Calculated properties

DFT (r2SCAN) gives Ar_{i} diffusion in NTa2 in P-31m (rate-limiting transition state for 3D diffusion, Ar with 4 Ta and 3 N neighbors) a Bader charge on Ar of -0.33 e and a Bader atomic volume of argon of 12.8 Å³.